Relaxed structures from a DFT study of the aqueous cleavage of the Si-N bond of Si(NH2)3-NH2 (a cluster model of silicon nitride) by H3PO4; 1 further explicit water

They can include metastable forms and fragments. Learned potentials proposed many of the starting structures.

The reactants' complex (13 H, 4 N, 5 O, 1 P and 1 Si atoms, singlet), relaxed in B3LYP-D4 in a continuum of water:
24
pbc="F F F"
N 0.187 0.689 1.489
Si 1.294 -0.34 0.664
N 0.329 -1.9 0.582
N 2.763 -0.521 1.465
N 1.497 0.09 -0.976
O -4.175 -0.647 -0.766
P -2.751 -0.2 -0.689
O -2.477 0.311 0.809
O -2.619 1.11 -1.606
O -1.666 -1.184 -1.069
O -0.229 2.295 -1.561
H -1.507 0.46 1.023
H 0.098 0.542 2.498
H -0.021 -2.209 1.498
H -0.521 -1.734 -0.046
H 2.858 -0.36 2.466
H 3.536 -1.064 1.087
H 1.038 -0.467 -1.698
H 0.436 1.585 -1.373
H 2.431 0.358 -1.284
H 0.862 -2.686 0.191
H -1.71 1.533 -1.607
H 0.018 2.651 -2.428
H 0.327 1.689 1.33

The products' complex (13 H, 4 N, 5 O, 1 P and 1 Si atoms, singlet), relaxed in B3LYP-D4 in a continuum of water:
24
pbc="F F F"
N 2.375 -1.424 -0.005
Si 0.934 -0.518 -0.068
N 0.869 -0.461 1.892
N 0.949 -0.521 -2.015
N -1.64 2.254 0.89
O -0.547 -1.272 -0.064
P -2.038 -0.92 -0.654
O -2.697 -2.262 -0.891
O -1.797 -0.091 -1.914
O -2.727 -0.105 0.453
O 0.893 1.162 -0.013
H 2.869 -1.755 -0.829
H -2.025 2.987 0.288
H 0.038 0.041 2.218
H 1.678 0.003 2.317
H 1.633 0.098 -2.461
H -0.012 -0.235 -2.3
H -0.645 2.093 0.65
H -1.718 2.549 1.868
H 1.1 -1.458 -2.401
H 0.812 -1.399 2.301
H -2.156 1.31 0.727
H 2.828 -1.724 0.853
H 1.024 1.648 -0.84

An intermediate (13 H, 4 N, 5 O, 1 P and 1 Si atoms, singlet), relaxed in B3LYP-D4 in a continuum of water:
24
pbc="F F F"
N 0.443 1.058 1.065
Si 0.748 -0.47 0.276
N -0.397 -1.401 1.553
N 2.042 -1.538 0.587
N 1.835 0.469 -1.076
O -2.229 -1.794 -2.295
P -1.873 -0.729 -1.307
O -2.637 -0.657 -0.009
O -1.97 0.676 -2.076
O -0.313 -0.869 -0.967
O -1.374 2.637 -0.381
H 0.076 1.04 2.016
H 1.189 1.753 1.032
H -0.186 -1.218 2.539
H -1.376 -1.124 1.361
H 2.001 -2.29 1.269
H 2.955 -1.474 0.147
H 2.111 -0.164 -1.834
H 1.306 1.228 -1.518
H 2.699 0.884 -0.71
H -0.363 -2.418 1.426
H -1.8 1.46 -1.475
H -2.126 2.853 0.191
H -0.761 2.089 0.186

An intermediate (13 H, 4 N, 5 O, 1 P and 1 Si atoms, singlet), relaxed in B3LYP-D4 in a continuum of water:
24
pbc="F F F"
N 0.169 1.001 1.173
Si 0.653 -0.531 0.216
N -0.324 -1.611 1.477
N 2.094 -1.348 0.555
N 1.611 0.669 -0.998
O -2.437 -1.963 -1.997
P -2.084 -0.758 -1.155
O -2.634 -0.788 0.269
O -2.328 0.578 -1.858
O -0.435 -0.831 -0.974
O -0.751 2.48 -1.014
H -0.53 0.857 1.911
H 0.977 1.447 1.627
H -0.097 -1.469 2.466
H -1.337 -1.402 1.314
H 2.156 -2.138 1.192
H 2.988 -1.143 0.116
H 1.929 0.156 -1.827
H 0.997 1.423 -1.341
H 2.441 1.119 -0.597
H -0.201 -2.612 1.288
H -1.425 1.814 -1.367
H -1.196 3.339 -0.985
H -0.236 1.711 0.512

An intermediate (13 H, 4 N, 5 O, 1 P and 1 Si atoms, singlet), relaxed in B3LYP-D4 in a continuum of water:
24
pbc="F F F"
N -0.62 -1.426 -1.09
Si -0.003 0.39 -0.803
N 1.536 -0.313 -0.014
N 0.683 2.182 -0.465
N -0.132 0.72 -2.454
O -1.119 0.578 0.401
P -0.871 0.751 2.036
O -2.235 0.594 2.658
O -0.222 2.119 2.195
O 0.115 -0.385 2.37
O -0.532 -2.795 1.463
H -1.406 -3.052 1.791
H -0.084 -1.957 -1.786
H 1.267 -0.46 0.997
H 2.362 0.296 -0.026
H 1.639 2.376 -0.782
H 0.616 2.37 0.559
H 0.097 1.617 -2.874
H -0.464 0.051 -3.143
H -1.59 -1.416 -1.424
H 1.842 -1.22 -0.386
H 0.084 2.885 -0.911
H -0.334 -1.916 1.899
H -0.629 -1.988 -0.212
